Task: estimate the TASK result for an O vacancy complexed with NH near the o-Hf0.5Zr0.5O2(100)/a-SiO2 heterointerface (0.3 Å into the orthorhombic Hf0.5Zr0.5O2 from interface 1) (remark: one site in one model; a metastable level in HSE06; the passivant doesn't stay bonded at the defect; the defect moves or rebonds away from this site; includes a wider rearrangement of the stack; its depth differs with its charge; the same calculation in HSE06 missed its lab check).
Answer: transition level above valence band of orthorhombic Hf0.5Zr0.5O2 (+4/+3) 1.71 eV